Calculated properties

With hybrid DFT (HSE06), we obtain for PdTa3 [Cmcm] a near-Fermi-level density of states (DOS, window half-width ≈ 0.2 eV) of 0.628 states/eV per atom.
Calculations on Cr2HfN [Immm] with PET-OMat-S (machine-learned potential) yield a ΔE_f of -0.4 eV atom⁻¹.
With DFT-PBEsol, we obtain for Cu2STeTl2 [Amm2] a ΔE_f of -0.1 eV atom⁻¹.
With DFT (r2SCAN), we obtain for Pb4SSe2Te [Cmme] (remark: doubtful) a CBM effective mass of 0.17 m₀.
With DFT (r2SCAN), we obtain for LaV2O6 [C2/m] (+3% biaxial strain in the (010) plane) a maximum atom-resolved spin moment of 0.550 μ_B, a ΔE vs. the undeformed cell of 5.423 meV per atom and a mean in-plane stress (negative in compression) of 2.198 GPa.
With DFT-PBEsol, we obtain for BF5Pb [Pmn21] a CBM effective mass of 1.58 m₀.
With hybrid DFT (HSE06), we obtain for CuTl5 [P4/mmm] a calculated band gap of 0.0 eV.
Calculations on HfMn2Ni9 [P4/mmm] with DFT (r2SCAN) yield a ΔE_f of -0.3 eV atom⁻¹.
With DFT (LDA), we obtain for AlMn5Pb2 [I4/mmm] (remark: doubtful: it includes the strain energy of another functional's geometry) a ΔE_f of 0.5 eV atom⁻¹.
With r2SCAN+SOC, we obtain for AlHf2Zn [P4/mmm] a volume per atom of 18 Å³ per atom.
With HSE06+BSE, we obtain for CaH2 [Fm-3m] ((001) in-plane biaxial strain of +1%, no out-of-plane cell relaxation) an electron–hole binding energy of the lowest direct excitonic state of 0.576 eV and a refractive index at λ = 589 nm from the Bethe–Salpeter equation of 2.307.
With HSE12, we obtain for C5N4 [R3c] (biaxially strained by +1% in the (11-20) plane) a calculated E_g (direct) of 8.177 eV and a median optical transition energy E_med of 10.90 eV.
Calculations on Cr4N [Pm-3m] with SevenNet-0 (machine-learned potential) yield a lowest q = 0 optical phonon frequency ν_opt (minus sign if imaginary) of 62.04 cm-1.
Calculations on C16H10ZnN4O2 [P-1] (under an applied pressure of 2 GPa) with DFT (r2SCAN) yield a hole conductivity effective mass (directional harmonic mean) of 1.998 m₀.
With DFT (r2SCAN), we obtain for LiPb2RbS3 [Cm] (remark: doubtful: it relaxed to a cell whose proportions differ from the given one's by over 8%) a volume per atom of 30 Å³ per atom.
With DFT-PBEsol, we obtain for Li2PdS2 [Cmc21] a ΔE_f of -0.9 eV atom⁻¹.
Calculations on Co3IrNa4Te8 [R-3m] with DFT-PBEsol yield a near-Fermi-level density of states (DOS, window half-width ≈ 0.4 eV) of 0.423 states/eV per atom, a C11 of 62.97 GPa, a C12 of 31.40 GPa, a C13 of 23.83 GPa, a C33 of 81.40 GPa and a C44 of -8.54 GPa.
With rVV10, we obtain for COSe [R3m] a hole conductivity effective mass (directional harmonic mean) of 2.158 m₀.
With HSE06+D3, we obtain for Sb2Sc2Se3Te3 [Pm] (under an applied pressure of 4 GPa) a calculated E_g (direct) of 0.624 eV.
With DFT (r2SCAN), we obtain for Co3Ni2AgIn2 [R3m] a volume per atom of 14 Å³ per atom.
Calculations on Mo3Nb4V2 [P-3m1] (biaxially strained by +1% in the (0001) plane) with DFT-PBEsol yield a near-Fermi-level density of states (DOS, window half-width ≈ 0.2 eV) of 0.993 states/eV per atom and a mean in-plane stress (negative in compression) of 2.475 GPa.
Calculations on Al3BCo6Y2 [P-6m2] with DFT-PBEsol yield a near-Fermi-level density of states (DOS, window half-width ≈ 0.4 eV) of 0.980 states/eV per atom, a spin polarisation near the Fermi level of -17.94 % and a maximum atom-resolved spin moment of 0.201 μ_B.
With DFT-PBEsol, we obtain for BeCo2Si [P4/mmm] (remark: without LO-TO splitting) a top zone-centre optical mode of 518 cm-1.
Calculations on Au2GdLi [Fm-3m] with LDA+U yield a near-Fermi-level density of states (DOS, window half-width ≈ 0.2 eV) of 0.601 states/eV per atom, a mean magnitude of the group velocity on the Fermi surface of 6.307 10⁵ m/s, a spin polarisation near the Fermi level of 0.84 % and a maximum atom-resolved spin moment of 6.964 μ_B.
With DFT (r2SCAN), we obtain for B3Ta3W [R3m] ([0001] axis strained by +2.25%, remaining dimensions unchanged) a near-Fermi-level density of states (DOS, window half-width ≈ 0.2 eV) of 0.385 states/eV per atom, a ΔE vs. the undeformed cell of 7.953 meV per atom and an axial stress under uniaxial loading (tensile positive) of 8.877 GPa.
Calculations on RhCu3 [I4/mmm] (+3.6% shear strain between [100] and [001]) with DFT (r2SCAN) yield an average nearest-neighbor distance of 2.521 Å, a shortest center-to-vertex distance in the Cu coordination polyhedron of 2.517 Å and a largest Cu–ligand distance in the first coordination shell of 2.626 Å.
With DFT (r2SCAN), we obtain for Al2CuHf2Ni3 [P3m1] (under an applied pressure of 3 GPa) a near-Fermi-level density of states (DOS, window half-width ≈ 0.2 eV) of 0.366 states/eV per atom.
Calculations on As2Se3 [C2/m] (+1% uniaxial deformation along [010]) with rev-vdW-DF2 yield a ΔE vs. the undeformed cell of 0.596 meV per atom and an axial stress under uniaxial loading (tensile positive) of 0.823 GPa.
Calculations on Hg2MgSTe2 [I-4m2] ((110) in-plane biaxial strain of +1%, no out-of-plane cell relaxation) with r2SCAN+rVV10 yield a calculated band gap of 0.5 eV.
With PBE0, we obtain for F2I2Ru [Cmmm] a calculated band gap of 1.9 eV.
Calculations on Al5Ga3P6Sb2 [Cm] with PET-OMAD-S (machine-learned potential) yield a Voigt–Reuss–Hill shear modulus of 36.09 GPa, a modulus of elasticity (Hill average) of 92.48 GPa, a ν_H of 0.281, a Vickers hardness H_V from an empirical formula of 5.450 GPa, a speed of sound (longitudinal, polycrystalline) of 5.726 km/s and a polycrystalline transverse sound velocity of 3.159 km/s.
Calculations on CTe2 [Cmce] (under an applied pressure of 1.5 GPa) with HSE06+D3(BJ) yield a near-Fermi-level density of states (DOS, window half-width ≈ 0.2 eV) of 0.070 states/eV per atom.